Simulation summary

An O atom (neighbours Zn at 1.91 Å (which has 4 O), Zn at 1.98 Å (5 O), Zn at 2.05 Å (5 O), In at 2.21 Å (6 O); 3.62 Å from the defect) at an O vacancy holding two H (charge 0; as two H on metals; the missing O was bonded to 2 In and 2 Zn; nearest metals Zn at 1.9 Å, In at 2.2 Å, In at 2.5 Å, Zn at 2.7 Å and Zn at 3.6 Å) in amorphous In-Zn-O with In:Zn = 1:5 was studied in r2SCAN ΔSCF (remark: not checked against measurements; a learned potential made the glass), where its core-level O 1s binding-energy shift (relative to its element's mean in the defect-free film) equals -0.42 eV. An O atom (bonded to 3 Al at 1.75 to 1.80 Å; 2.6 Å from the defect's centre; 4.3 Å into the amorphous Al2O3 from the electrode's outer plane) at interstitial F (2.0 Å into the amorphous Al2O3 from the electrode's outer plane) in a stack of amorphous Al2O3 between TaN(001) electrodes with 4.8 more O per nm² was studied in PBEsol ΔSCF on r2SCAN geometries (remark: atoms' shifts narrowly missed their lab check; one small model of the interface; the stack has a lower, rebuilt form), where its core-level O 1s binding-energy shift (relative to the same atom without the defect) equals 0.31 eV, its initial-state part of the O 1s shift (relative to the same atom without the defect) equals 0.22 eV and its final-state (screening) part of the O 1s shift (relative to the same atom without the defect) equals 0.09 eV. Within r2SCAN ΔSCF, a Ga atom (with a share of the trapped electrons; neighbours O at 1.88, 2.01, 2.02 and 2.04 Å; nearest metal Ga at 2.64 Å; 1.94 Å from the defect) at an O vacancy with one H 2.1 Å away (charge -1; as H on metal; the missing O was bonded to 2 Ga and 1 Zn; the metals nearest to the vacant site are Ga at 1.6 Å, Zn at 1.9 Å, Ga at 1.9 Å, Ga at 2.7 Å and Zn at 3.4 Å) in amorphous In-Ga-Zn oxide (In:Ga:Zn = 2:1:1) (remark: not checked against measurements; a learned potential made the glass; it may ionize in a larger cell; metals trap two of the electrons, and in HSE06 such forms are almost never as stable as charge +1; without the cell's charged background, about 0.2 eV higher per unit of positive charge) is found to have a core-level Ga 2p binding-energy shift (relative to its element's mean in the defect-free film) of -0.25 eV. Within r2SCAN, substitutional C on the As site complexed with substitutional Te on the As site in zinc-blende aluminium arsenide (F-43m) (net charge 0 e) (remark: such values missed their lab check, which had only other elements; one k-point can split like atoms by about 0.3 eV) is found to have an initial-state Al 2p binding-energy shift from the perfect crystal (one atom 1.4 Å from the defect's centre) of 0.15 eV, an initial-state Al 2p binding-energy shift from the perfect crystal (mean over 2 atoms 2.8 Å from the defect's centre) of -0.06 eV, an initial-state Al 2p binding-energy shift from the perfect crystal (mean over 2 atoms 3.4 Å from the defect's centre) of 0.23 eV, an initial-state Al 2p binding-energy shift from the perfect crystal (one atom 3.8 Å from the defect's centre) of -0.14 eV, an initial-state Al 2p binding-energy shift from the perfect crystal (one atom 4.5 Å from the defect's centre) of 0.34 eV and an initial-state Al 2p binding-energy shift from the perfect crystal (mean over 2 atoms 6.4 Å from the defect's centre) of -0.14 eV. Within r2SCAN on PBEsol geometries, Ta-site Re impurity at the edge dislocation (b = 1/2⟨111⟩) in tantalum metal (Ta) (Im-3m) (b = 1/2⟨111⟩, ξ ∥ ⟨112⟩, (110) glide plane, defect repeated periodically every 8.0 Å along the line) (remark: this method missed its lab check) is found to have a binding energy to the dislocation (positive if they attract) of 0.09 eV. Substitutional Ca on the Ga site complexed with a Ga-site vacancy in wurtzite gallium(III) nitride (spin state with total moment 2 μB for defect charge +2 and 1 μB for defect charge +1) was studied in r2SCAN (remark: the same atoms are lower as another defect; one charge would lose its carrier to a band; such barriers missed their lab check, and real ones can be far lower), where its classical capture barrier from the configuration-coordinate curves (hole capture at charge +1) equals 0.19 eV. Within r2SCAN+rVV10, layered hexagonal (held flat) AlN with Mg on 8.33% of the cation sites and Zr on 8.33% of the cation sites (clamped to the wurtzite phase's (0001) plane at -1% biaxial strain, one quasi-random Al40Mg4Zr4N48 cell) is found to have an effective coordination number of N of 3.4 and a mean bond length of N of 1.833 Å. Within r2SCAN, Ag at the Rh/TiN coincidence phase boundary with (111) planes facing each other and Ti-terminated TiN (solute coverage 1 atom per 1.00 nm², 16:13 coincidence cell, 13.9° rotation, TiN strained -0.4% and -0.4%) (remark: this method missed its lab check; an idealized interface, with no sites tried inside the TiN; the conductor would break within itself first) is found to have a Rice-Wang change in the work of separation per solute atom (negative if embrittling) (solute on the Rh fracture surface) of -0.79 eV and a change in the work of separation per area (solute on the Rh fracture surface) of -0.13 J/m². a near-interface oxygen vacancy in the a-Al2O3/ZnO(11-20) stack (5.3 Å into the amorphous Al2O3 from interface 1, total charge 0, reaction: the O vacancy + H2 → 2 H on its cations) was studied in r2SCAN+rVV10 (remark: one path at one site in one model; not checked against measurements), where its energy of the initial state relative to the neutral site alone and H2 in the gas equals 0.26 eV, its energy of the transition state relative to the neutral site alone and H2 in the gas equals 0.91 eV and its energy of the final state relative to the neutral site alone and H2 in the gas equals -0.88 eV. Ca on Al's site next to Ga on Al's site in wurtzite AlN (P63mc) (charge 0, spin 1/2, about C1 symmetry, nucleus: Ga with 4 N at 1.91 to 1.95 Å, part of the defect, 1.95 Å from the atom with the most spin) was studied in DD-PBE0 on HSE06 geometries (remark: the isotropic part lacks core polarization), where its isotropic ⁶⁹Ga hyperfine coupling a equals -95.3 MHz and its axial ⁶⁹Ga hyperfine coupling b (A∥ = a + 2b) equals 1.56 MHz. Within ωB97M-V/SMD//B3LYP-D4, transition state 3 of the SiF3-OSiH3 + OH⁻ reaction in water (Si–O scission pathway, cluster model of SiO2) (4 further explicit waters, etchant at 1 mol/L, associative path; at this point: 2 H transfers) is found to have a Si-O Wiberg bond order (bond to the leaving group) of 0.50, an intrinsic atomic orbital charge on the central Si of 1.92 e and an intrinsic atomic orbital charge on the leaving O of -1.00 e. Within r2SCAN, scandium trialuminide (Al3Sc) (Pm-3m) (L12, (110)[1-10] shear, remaining stress components relaxed to zero) is found to have a stiffness of the softest long-wavelength acoustic wave (at 17.5% shear strain) of 4.8 GPa. trivalent Si center back-bonded to two Si atoms and one O atom near the Si(001)/SiO2 interface (1.2 Å into the Si from interface 1, total charge 0, reaction: Si-Cl + H2O → Si-OH + HCl) was studied in r2SCAN + transition-state theory with a kT/h prefactor (remark: one path at one site in one model; an end point may not be fully relaxed; not checked against measurements), where its log10 of the zero-point-corrected forward rate per second (at 125 °C) equals -1.1 and its log10 of the zero-point-corrected forward rate per second (at 400 °C) equals 4.9. Within r2SCAN+rVV10, tetragonal ZrO2:Sr,Nb (P42/nmc, 3.12% Sr and 6.25% Nb relative to all cations) (fully relaxed, single Zr29Nb2SrO64 SQS) is found to have an effective coordination number of Nb of 4.4, a mean bond length of Nb of 1.924 Å, an effective coordination number of Zr of 6.8, a mean bond length of Zr of 2.157 Å, an effective coordination number of Sr of 7.9 and a mean bond length of Sr of 2.421 Å. An N atom (in H3N2; bonded to H and N, and to Ti of the surface; accepting an H bond from O) of the adsorbed product of the step OH* + N2H4 → NHNH2* + H2O on TiO2(001) (anatase, hydroxylated, terminal OH at 4.7 nm⁻²) (adsorbed at a surface density of 0.78 × 10¹⁴ per cm²) was studied in HSE06 ΔSCF on r2SCAN+rVV10 geometries (remark: the real surface's full reconstruction is left out; the product may have lower forms), where its core-level N 1s binding energy (from the vacuum level of the adsorbate-free surface, calibrated to one measured line) equals 404.87 eV. Within rev-vdW-DF2, the step CH3CH2OH* → CH3CH2O* + H* on p-cymene-precovered Ru(0001) (0.6 p-cymene/nm²) (1.59 nm² cell, cymene: p-cymene) (remark: this method missed its lab check on clean surfaces' barriers; any barrier to entering the layer is left out) is found to have an energy of the transition state relative to the gas-phase reactant of -0.24 eV. Within B2GP-PLYP-D3(BJ)//ωB97X-D3(BJ), the gas-phase dissociative electron attachment e⁻ + Co(CO)2(NO)(thf) → Co(CO)2(thf)⁻ (as loosely held pieces) + NO (thf: tetrahydrofuran) (remark: not checked against measurements; a ground state's spin is unsure; spin-contaminated) is found to have a thermochemical threshold energy at 0 K of 1.50 eV. Within HSE06 ΔSCF on r2SCAN geometries, an O atom (of a hydroxyl; neighbours Zn at 2.04 Å (which has 4 O), Ga at 2.07 Å (5 O), Zn at 2.31 Å (4 O); H at 0.988 Å; 0.99 Å from the defect) at interstitial H (charge -1; as a hydroxyl; nearest metals Zn at 2.4 Å, Ga at 2.6 Å, Zn at 2.6 Å, Ga at 2.7 Å and Zn at 2.8 Å) in amorphous 1:1:4 indium-gallium-zinc oxide (remark: a learned potential made the glass; the structure isn't a minimum in HSE06; it may ionize in a larger cell; metals trap two of the electrons, and in HSE06 such forms are almost never as stable as charge +1; includes a lasting rearrangement of the glass; without the cell's charged background, about 0.2 eV higher per unit of positive charge) is found to have a core-level O 1s binding-energy shift (relative to its element's mean in the defect-free film) of 0.39 eV. Within HSE06, substitutional N on the O site complexed with substitutional Sc on the Mg site in rock-salt magnesia (ground-state configuration in each charge state) (remark: the supercell may bias an open shell's anisotropy; not checked against measurements) is found to have a slope of the formation energy with tensile biaxial strain in the (001) plane (charge +1, Fermi level at the valence band top, minimum over orientations) of -110 meV/%, a slope of the formation energy with tensile biaxial strain in the (001) plane (charge +1, Fermi level at the valence band top, maximum over orientations) of -96 meV/%, a slope of the formation energy with tensile strain under uniaxial stress along [110] (charge +1, Fermi level at the valence band top, minimum over orientations) of -79 meV/% and a slope of the formation energy with tensile strain under uniaxial stress along [110] (charge +1, Fermi level at the valence band top, maximum over orientations) of -12 meV/%. C on Si's site with added H near the interface of nitrided SiO2 on 4H-SiC(11-20) (0.9 Å into the 4H-SiC from interface 1) was studied in HISS (remark: one site in one model; not checked against measurements), where its binding energy (positive if bound) relative to a free H atom (charge -1 before and after) equals 3.82 eV and its binding energy (positive if bound) relative to a free H atom (Fermi level at the CBM of 4H-SiC) equals 3.82 eV. Within harmonic transition-state theory on rev-vdW-DF2, the reaction TiCpCl3* → TiCpCl2* + Cl* on Al-terminated γ-TiAl(110) precovered with 6.6 H per nm² (1.37 nm² surface supercell) (remark: this method missed its lab check on clean surfaces' barriers; the layer rearranges into a lower form than its reference; counts from the reactant's rearranged layer; the top may be too high, as its layer is in a higher form than the reactant's; may be too fast, as any rise to the separated fragments isn't counted) is found to have a log10 of the forward rate constant in s⁻¹ (200 °C) of 11.4, a log10 of the forward rate constant in s⁻¹ (300 °C) of 11.6 and a log10 of the forward rate constant in s⁻¹ (400 °C) of 11.7. the reaction WCl5(g) + 5/3 NH3(g) → W(s) + 5/6 N2(g) + 5 HCl(g) was studied in ωB97M(2) with measured sublimation enthalpies (remark: the same calculation in ωB97M-V missed its lab check), where its reaction enthalpy at 298 K equals 1.10 eV. Within transition-state theory on r2SCAN+rVV10 with PBEsol's prefactor, a single Ir adatom at a close-packed step of Nb(110) (remark: this method missed its lab check on barriers; the adatom is metastable, as it's lower once it enters or rearranges the surface; the program warned about an electronic state; the slab's magnetism may be an artefact; the prefactor is assumed, and may be tenfold off) is found to have a rate per path of descending the step by exchange (25 °C) of 1.3e+06 s⁻¹, a rate per path of descending the step by exchange (100 °C) of 2e+07 s⁻¹, a rate per path of descending the step by exchange (250 °C) of 4.7e+08 s⁻¹ and a rate per path of descending the step by exchange (400 °C) of 2.7e+09 s⁻¹. Within RPBE//rev-vdW-DF2, NH3* → NH2* + H* on Mo(321) precovered with 3.6 N(CH3)2/nm² (1.11 nm² surface supercell) (remark: any barrier to entering the layer is left out) is found to have an energy of the transition state relative to the gas-phase reactant of 0.75 eV.